[r²SCAN] fcc Cu bicrystal with substitutional Ru at its Σ5 (210)[001] symmetric tilt boundary, one Ru atom per 0.14 nm² of GB area, tension normal to the GB at 0 K, lateral lattice parameters fixed, 30-site bicrystal, minimum width 3.6 Å, GB spacing 12 Å, strain relative to the length of the clean bicrystal: distance between the Cu-Cu neighbours that the load stretches most (at the highest stress) = 3.26 Å, radius of the largest void, to the nearest nucleus (at the highest stress) = 2.3 Å, largest lateral slip between neighbouring atoms (at the highest stress) = 0.2 Å